{"formula": "the reaction Ru(EtCp)2* → Ru(EtCp)* + (EtCp)* on Ru(0001) precovered with 0.6 (EtCp) per nm²", "case": "1.59 nm² cell", "xc": "r2SCAN+rVV10//rev-vdW-DF2", "remark": "the same calculation in rev-vdW-DF2 missed its lab check on clean surfaces' barriers; any barrier to entering the layer is left out; DFT didn't follow the whole path", "energy of the transition state relative to the gas-phase reactant [eV]": -0.22}
{"formula": "gaseous MoCl3(NCMe)", "case": "name: (acetonitrile)trichloromolybdenum", "xc": "ωB97M-V//ωB97X-D3(BJ)", "remark": "not checked against measurements", "vertical ionization energy [eV]": 7.95, "adiabatic ionization energy [eV]": 7.04, "vertical electron affinity [eV]": 1.32, "adiabatic electron affinity [eV]": 2.30, "anion vertical detachment energy [eV]": 2.85}
{"formula": "pair of neutral Zn and Bi atoms in vacuum", "case": "lowest state found, head-on (180° c.m. scattering), c.m. energies", "xc": "scalar-relativistic LDA", "remark": "not checked against measurements; lacks spin-orbit coupling, which matters here", "distance of closest approach (at 1 eV) [Å]": 2.033, "distance of closest approach (at 3 eV) [Å]": 1.884, "distance of closest approach (at 10 eV) [Å]": 1.659, "distance of closest approach (at 30 eV) [Å]": 1.421, "distance of closest approach (at 100 eV) [Å]": 1.155}
{"formula": "monoclinic HfO2", "sg": "P21/c", "case": "Br on O's site, on the O site with 3 Hf neighbours at a mean 2.08 Å, net spin 1 μB at charge +4 and 0 μB at charge +3", "xc": "DD-r2SCAN", "remark": "it has rearranged away from the named sites; one charge is never the lowest (negative U); the host also self-traps holes; such values missed their lab check", "vertical photoionization energy (hole release from charge +4) [eV]": 1.82}
{"formula": "gas-phase reaction [Mg(SMe)2]2 → 2 Mg(SMe)2", "xc": "ωB97M-V//PBE0-D3(BJ)", "remark": "not checked against measurements", "dissociation enthalpy at 298 K [kJ/mol]": 210.2, "Gibbs energy of reaction at 298 K and 1 bar [kJ/mol]": 148, "Gibbs energy of reaction at 500 K and 1 bar [kJ/mol]": 107, "Gibbs energy of reaction at 700 K and 1 bar [kJ/mol]": 69}
{"formula": "unsupported (101) nanosheet comprising 5 cationic layers of t-ZrO2 (P42/nmc)", "case": "planes indexed in a 3.6 Å × 3.6 Å × 5.2 Å cell, 3 O → 2 N exchanges at a coverage of 1 per 45 Å² cell on each face", "xc": "one-shot HSE06 on r2SCAN+rVV10 orbitals and geometries", "remark": "not checked against measurements; it may have no barrier to the lower form; only metastable", "surface energy (mean of both faces, relative to the crystal and free NH3 and H2O at 0 K) [J/m2]": 2.7, "energy relative to the bulk monoclinic (P21/c) phase and free NH3 and H2O at 0 K [meV per cation]": 858.3, "energy change from the bare film (per 3 O replaced by 2 N, taking up NH3 and giving off H2O, negative if favorable) [eV]": 4.325, "change in ionisation energy from the bare film (from the bulk band edge, mean of both faces) [eV]": -0.48}
{"formula": "AlHCl adsorbed on NiAl(110) exposing both Al and Ni atoms", "xc": "r2SCAN+rVV10//rev-vdW-DF2", "remark": "the same calculation in rev-vdW-DF2 missed its lab check", "formation energy (against Al(s) and HCl(g)) [eV]": -2.35}
{"formula": "Ge(100)-(2×1), with one H on each dimer atom", "case": "etch step (*Ge)GeF3 + HF(g) + HF(g) → *GeH + GeF4(g) + HF(g) (HF breaking the last Ge-Ge back bond, with a second HF as the proton's relay; once the site has reacted with 2 HF), 1.28 nm² cell", "xc": "r2SCAN+rVV10", "remark": "other bonds change too; the saddle covers only part of the step", "lower bound on the transition state's imaginary frequency [cm-1]": 722}
{"formula": "Si-Si scission by OH⁻(aq) (Si model cluster: Si(OH)3-SiH3)", "case": "no further explicit waters, etchant at 1 mol/L, associative path", "xc": "PBE0-D3(BJ)/SMD//B3LYP-D4", "remark": "this method missed its lab check; the change with temperature is unreliable; with so few waters the separated reactants lie too high, so the etchant seems too reactive", "log10 of the Eyring rate per bond in s⁻¹ (80 °C, 1 mol/L of etchant)": 4.0}
{"formula": "MoP (molybdenum phosphide)", "sg": "P-6m2", "case": "1/3[2-1-10](01-11) slip", "xc": "r2SCAN", "remark": "not checked against measurements", "unstable stacking fault energy (relaxed only along the normal) [mJ/m²]": 2086, "fraction of the slip at the energy's maximum (relaxed only along the normal)": 0.5, "greatest restoring stress (relaxed only along the normal) [GPa]": 22.80}
{"formula": "one W atom on free-standing monolayer 1H-MoS2 with one S vacancy in the top face, under 4% biaxial tensile strain", "xc": "r2SCAN+rVV10", "remark": "this method missed its lab check", "binding energy (at its deepest site, against the free atom, positive if bound) [eV]": 5.75, "energy relative to the free atom (at the transition state for passing through) [eV]": -3.61, "energy relative to bulk W (at its deepest site) [eV]": 2.61, "energy relative to bulk W (at the transition state for passing through) [eV]": 4.75, "energy relative to an adatom on the pristine sheet (at its deepest site) [eV]": -0.79, "energy relative to an adatom on the pristine sheet (at the transition state for passing through) [eV]": 1.34}
{"formula": "pair of neutral F and Ti atoms in vacuum", "case": "lowest-energy state found, μ > 0 for Ti(δ+) polarity", "xc": "scalar-relativistic r2SCAN", "dipole moment (1.5 Å apart) [D]": 1.39}
{"formula": "bare Si0.25Ge0.75(001)-2×1 surface, epitaxially strained to silicon (−3.0%)", "case": "reaction SiH2Cl2(g) → SiHCl2* + H* (dissociative adsorption) at the two atoms of one dimer (bare Si and bare Si), periodic surface cell, 2.36 nm²", "xc": "r2SCAN+rVV10", "remark": "one random arrangement of the alloy", "Si-Si distance at the transition state (a bond that the reaction forms) [Å]": 2.80, "H-Si distance at the transition state (a bond that the reaction forms) [Å]": 1.66, "Si-H distance at the transition state (a bond that the reaction breaks) [Å]": 1.63, "lower bound on the transition state's imaginary frequency [cm-1]": 78}
{"formula": "bixbyite indium oxide", "sg": "Ia-3", "case": "O-site N (NO), charge +3, spin 1, about C1 symmetry, nucleus: O with 1 N at 1.26 Å and 1 In at 2.37 Å, 1.26 Å from the atom with the most spin", "xc": "HSE06", "isotropic ¹⁷O hyperfine coupling a [MHz]": -26.7, "axial ¹⁷O hyperfine coupling b (A∥ = a + 2b) [MHz]": 26.8, "quadrupole coupling eQVzz/h of ¹⁷O [MHz]": -7.40, "field-gradient asymmetry η": 0.16, "net spin on the atom (in its Voronoi cell) [electrons]": 0.581, "net s spin on the atom (in its PAW sphere) [electrons]": 0.009}
{"formula": "N_O defect in a-Ga-Zn-O (Ga/Zn = 1/5)", "case": "mean over 5 sites with 4 Zn around the replaced O", "xc": "HSE06", "remark": "a learned potential made the glass; not checked against measurements, and a related check on crystals missed; a single hole may be bound too weakly", "effective correlation energy U [eV]": 0.25}
{"formula": "NiCl2 (10-14)", "case": "reaction Ni(DME)* + 2 Cl* → Ni vacancy + NiCl2(DME)(g) (DME = 1,2-dimethoxyethane) at a top Ni atom (originally bonded to 5 Cl), 1.44 nm^2 surface supercell", "xc": "r2SCAN+rVV10", "remark": "not checked against measurements", "desorption energy of the etch product [eV]": 3.19}